DFT results

## Mg₃Zn₂CdS₃Se₃ (Cm)
DFT (PBE) results
mean distance from Zn to its 4 nearest neighbours: 2.434 Å
mean distance from Cd to its 4 nearest neighbours: 2.624 Å

## Co3Pd4 (C2/m)
DFT-LDA results
shortest distance between two atoms: 2.476 Å